- GaN in the B4 (wurtzite) structure, (0001) film at +3% biaxial strain, lowest unconstrained path found for polarization reversal in 48 formula units: r2SCAN+rVV10 (remark: not checked against measurements) polarisation switching barrier 108.0 meV per formula unit
- polar orthorhombic Hf₀.₅Zr₀.₅O₂ with both Sn substitution (6.25% of cation sites) and uncompensated O-site vacancies (1.56% of O sites), stress-free, one quasi-random Hf15Zr15Sn2O63 cell, uniform polarization reversal with the polar and spacer layers swapping roles: DFT (PBEsol) (remark: not checked against measurements; another path to the same state is lower) polarisation switching barrier 85.1 meV per formula unit
- wurtzite GaN with La on 33.3% of the cation sites, (0001) film at +1% biaxial strain, one quasi-random Ga32La16N48 cell, uniform polarization reversal through the layered hexagonal structure: HSE06 on r2SCAN+rVV10 geometries (remark: not checked against measurements) polarisation switching barrier 286.0 meV per formula unit
- polar orthorhombic (Pca21) ZrO2 with Al on 3.12% of the cation sites and F on 1.56% of the anion sites, stress-free, one quasi-random Zr31AlO63F cell, uniform polarization reversal through the tetragonal structure: DFT (r2SCAN) (remark: not checked against measurements) polarisation switching barrier 36.4 meV per formula unit, energy offset of the reversed-polarization state from the starting state, without dopant migration 10.7 meV per formula unit, Psp (half the switching charge along c) 46.9 μC/cm2
- wz-GaN:Mg,Nb with 16.7% Mg and 8.33% Nb as percentages of all cation sites, stress-free, one quasi-random Ga36Mg8Nb4N48 cell, uniform polarization reversal through the layered hexagonal structure: HSE06 on r2SCAN+rVV10 geometries (remark: not checked against measurements) polarisation switching barrier 324.2 meV per formula unit
- polar orthorhombic (Pca21) HfO2 with Ti on 9.38% of the cation sites, stress-free, one quasi-random Hf29Ti3O64 cell, uniform polarization reversal with oxygen crossing the cation planes, through Pbcm: DFT-LDA (remark: not checked against measurements) polarisation switching barrier 142.8 meV per formula unit, energy offset of the reversed-polarization state from the starting state, without dopant migration 0.2 meV per formula unit, Psp (half the switching charge along c) 68.1 μC/cm2
- ferroelectric orthorhombic (Pca2_1) HfO₂ with 1.56% uncompensated oxygen vacancies (per O site), stress-free, Hf32O63 cell, uniform polarization reversal with the polar and spacer layers swapping roles: DFT-LDA (remark: not checked against measurements; another path to the same state is lower) polarisation switching barrier 146.8 meV per formula unit
- gadolinium- and germanium-doped Pca2_1 ZrO₂ with the two dopants on 6.25% and 3.12% of the cation sites respectively and 1.56% of the O sites vacant for charge compensation, stress-free, one quasi-random Zr29Gd2GeO63 cell, uniform polarization reversal through the tetragonal structure: DFT-LDA (remark: not checked against measurements; probably an upper bound) polarisation switching barrier 26.0 meV per formula unit
- yttrium- and gadolinium-doped Pca2_1 Hf₀.₅Zr₀.₅O₂ with the two dopants on 3.12% and 3.12% of the cation sites respectively and 1.56% of the O sites vacant for charge compensation, stress-free, one quasi-random Hf15Zr15YGdO63 cell, uniform polarization reversal with the polar and spacer layers swapping roles: DFT (r2SCAN) (remark: not checked against measurements) polarisation switching barrier 48.1 meV per formula unit, energy offset of the reversed-polarization state from the starting state, without dopant migration 15.9 meV per formula unit, Psp (half the switching charge along c) 46.4 μC/cm2
- polar orthorhombic (Pca21) ZrO₂ with Ge on 6.25% of the cation sites, (111) film at +2% biaxial strain, one quasi-random Zr30Ge2O64 cell, lowest unconstrained path found for polarization reversal in 32 formula units: HSE06 on r2SCAN+rVV10 geometries (remark: not checked against measurements; the polar phase is strongly distorted; the path passes a structure below both polar states) polarisation switching barrier 0.9 meV per formula unit
- wz-AlN:Mg,Mo with 25% Mg and 8.33% Mo as percentages of all cation sites, stress-free, one quasi-random Al32Mg12Mo4N48 cell, uniform polarization reversal through the layered hexagonal structure: DFT-LDA (remark: not checked against measurements; an electronic state is unsure; a structure wasn't relaxed in its final electronic state; sensitive to the k-mesh or electronic state) polarisation switching barrier 72.6 meV per formula unit, energy offset of the reversed-polarization state from the starting state, without dopant migration 22.2 meV per formula unit
- wurtzite AlN, (0001) film at +2% biaxial strain, lowest unconstrained path found for polarization reversal in 48 formula units: r2SCAN+rVV10 (remark: not checked against measurements) polarisation switching barrier 86.8 meV per formula unit
- polar orthorhombic (Pca21) Hf0.5Zr0.5O2 with Ca on 3.12% of the cation sites and compensating vacancies on 1.56% of the O sites, (111) film at +2% biaxial strain, one quasi-random Zr16Hf15CaO63 cell, uniform polarization reversal with the polar and spacer layers swapping roles: DFT (r2SCAN) (remark: not checked against measurements; another path to the same state is lower) polarisation switching barrier 49.1 meV per formula unit
- polar orthorhombic (Pca21) ZrO2 with Ce on 12.5% of the cation sites, stress-free, one quasi-random Zr28Ce4O64 cell, uniform polarization reversal with the polar and spacer layers swapping roles: DFT (PBEsol) (remark: not checked against measurements) polarisation switching barrier 22.2 meV per formula unit, energy offset of the reversed-polarization state from the starting state, without dopant migration 4.7 meV per formula unit, Psp (half the switching charge along c) 47.8 μC/cm2
- ferroelectric orthorhombic (Pca2_1) Hf₀.₅Zr₀.₅O₂ with 1.56% uncompensated oxygen vacancies (per O site), stress-free, one quasi-random Hf16Zr16O63 cell, uniform polarization reversal with the polar and spacer layers swapping roles: DFT-LDA (remark: not checked against measurements) polarisation switching barrier 56.5 meV per formula unit, energy offset of the reversed-polarization state from the starting state, without dopant migration 7.0 meV per formula unit, Psp (half the switching charge along c) 57.3 μC/cm2
- wurtzite-structure Al₀.₆₇Sc₀.₃₃N with 16.7% of its cation sites occupied by La, (0001) film at 0% biaxial strain, one quasi-random Al24Sc16La8N48 cell, uniform polarization reversal through the layered hexagonal structure: DFT-LDA (remark: not checked against measurements) polarisation switching barrier 215.9 meV per formula unit, energy offset of the reversed-polarization state from the starting state, without dopant migration 2.7 meV per formula unit, Psp (half the switching charge along c) 94.5 μC/cm2
- wurtzite-type AlN doped with beryllium on 8.33% of the cation sites and oxygen on 8.33% of the anion sites, stress-free, one quasi-random Al44Be4N44O4 cell, lowest unconstrained path found for polarization reversal in 48 formula units: DFT (r2SCAN) (remark: not checked against measurements) polarisation switching barrier 79.3 meV per formula unit
- wurtzite-structure AlN with 33.3% of its cation sites occupied by La, (0001) film at -2% biaxial strain, one quasi-random Al32La16N48 cell, uniform polarization reversal through the layered hexagonal structure: r2SCAN+rVV10 (remark: not checked against measurements; the saddle didn't fully converge) polarisation switching barrier 322.0 meV per formula unit
- polar Pca2₁ Hf₀.₅Zr₀.₅O₂ containing Mg on 3.12% of cation sites together with compensating O-site vacancies on 1.56% of O sites, (111) film at -1% biaxial strain, one quasi-random Zr16Hf15MgO63 cell, uniform polarization reversal with oxygen crossing the cation planes, through Pbcm: HSE06 on r2SCAN+rVV10 geometries (remark: not checked against measurements) polarisation switching barrier 166.1 meV per formula unit
- polar orthorhombic ZrO₂ with both Si substitution (3.12% of cation sites) and uncompensated O-site vacancies (3.12% of O sites), stress-free, one quasi-random Zr31SiO62 cell, uniform polarization reversal through the tetragonal structure: HSE06 on r2SCAN+rVV10 geometries (remark: not checked against measurements) polarisation switching barrier 20.8 meV per formula unit
- In/Ta co-substituted Pca2₁ HfO₂ (In on 12.5% of cation sites, Ta on 12.5% of cation sites), stress-free, one quasi-random Hf24In4Ta4O64 cell, uniform polarization reversal through the tetragonal structure: r2SCAN+rVV10 (remark: not checked against measurements; the tetragonal structure is no minimum here, so the path may pass by others) polarisation switching barrier 77.0 meV per formula unit, energy offset of the reversed-polarization state from the starting state, without dopant migration 0.0 meV per formula unit, Psp (half the switching charge along c) 53.3 μC/cm2
- polar orthorhombic (Pca21) HfO₂, (101) film at +2% biaxial strain, uniform polarization reversal with oxygen crossing the cation planes, through Pbcm: HSE06 on r2SCAN+rVV10 geometries (remark: not checked against measurements) polarisation switching barrier 226.1 meV per formula unit
- wz-AlN:Zn,Ti with 4.17% Zn and 4.17% Ti as percentages of all cation sites, stress-free, one quasi-random Al44Zn2Ti2N48 cell, lowest unconstrained path found for polarization reversal in 48 formula units: DFT (PBEsol) (remark: not checked against measurements) polarisation switching barrier 85.1 meV per formula unit
- wurtzite AlN with Y on 50% of the cation sites, stress-free, one quasi-random Al24Y24N48 cell, uniform polarization reversal through the layered hexagonal structure: HSE06 on r2SCAN+rVV10 geometries (remark: not checked against measurements) polarisation switching barrier 140.5 meV per formula unit
- wurtzite-structure GaN with 33.3% of its cation sites occupied by In, (0001) film at +2% biaxial strain, one quasi-random Ga32In16N48 cell, lowest unconstrained path found for polarization reversal in 48 formula units: HSE06 on r2SCAN+rVV10 geometries (remark: not checked against measurements) polarisation switching barrier 92.0 meV per formula unit
- polar orthorhombic (Pca21) ZrO₂ with Ti on 6.25% of the cation sites, (111) film at -2% biaxial strain, one quasi-random Zr30Ti2O64 cell, uniform polarization reversal through the tetragonal structure: DFT-LDA (remark: not checked against measurements) polarisation switching barrier 33.1 meV per formula unit, energy offset of the reversed-polarization state from the starting state, without dopant migration -1.2 meV per formula unit, Psp (half the switching charge along c) 61.2 μC/cm2
- nitrogen-doped polar orthorhombic HfO₂ (space group Pca2_1), N on 3.12% of anion sites, compensating V_O on 1.56% of O sites, stress-free, Hf32O61N2 cell, lowest unconstrained path found for polarization reversal in 32 formula units: HSE06 on r2SCAN+rVV10 geometries (remark: not checked against measurements) polarisation switching barrier 61.4 meV per formula unit
- polar Pca2₁ Hf₀.₅Zr₀.₅O₂ containing La on 6.25% of cation sites together with compensating O-site vacancies on 1.56% of O sites, (111) film at -2% biaxial strain, one quasi-random Hf15Zr15La2O63 cell, uniform polarization reversal through the tetragonal structure: r2SCAN+rVV10 (remark: not checked against measurements) polarisation switching barrier 63.0 meV per formula unit, energy offset of the reversed-polarization state from the starting state, without dopant migration 53.2 meV per formula unit, Psp (half the switching charge along c) 49.0 μC/cm2, out-of-plane component of the spontaneous polarization (Ps) 29.2 μC/cm2
- wurtzite-structure ZnO with 41.7% of its cation sites occupied by Cd, stress-free, one quasi-random Zn28Cd20O48 cell, lowest unconstrained path found for polarization reversal in 48 formula units: r2SCAN+rVV10 (remark: not checked against measurements) polarisation switching barrier 53.2 meV per formula unit
- La/Nb co-substituted Pca2₁ Hf₀.₅Zr₀.₅O₂ (La on 12.5% of cation sites, Nb on 12.5% of cation sites), stress-free, one quasi-random Hf12Zr12La4Nb4O64 cell, uniform polarization reversal with the polar and spacer layers swapping roles: DFT (PBEsol) (remark: not checked against measurements) polarisation switching barrier 15.1 meV per formula unit, energy offset of the reversed-polarization state from the starting state, without dopant migration -14.2 meV per formula unit, Psp (half the switching charge along c) 48.7 μC/cm2
- polar orthorhombic (Pca21) ZrO2 with Sm on 6.25% of the cation sites and compensating vacancies on 1.56% of the O sites, stress-free, one quasi-random Zr30Sm2O63 cell, uniform polarization reversal with oxygen crossing the cation planes, through Pbcm: r2SCAN+rVV10 (remark: not checked against measurements) polarisation switching barrier 127.2 meV per formula unit, energy offset of the reversed-polarization state from the starting state, without dopant migration 3.6 meV per formula unit, Psp (half the switching charge along c) 66.1 μC/cm2
- ferroelectric orthorhombic (Pca2_1) HfO₂ with 4.69% uncompensated oxygen vacancies (per O site), stress-free, Hf32O61 cell, uniform polarization reversal with oxygen crossing the cation planes, through Pbcm: DFT-LDA (remark: not checked against measurements) polarisation switching barrier 118.1 meV per formula unit, energy offset of the reversed-polarization state from the starting state, without dopant migration 0.2 meV per formula unit, Psp (half the switching charge along c) 65.1 μC/cm2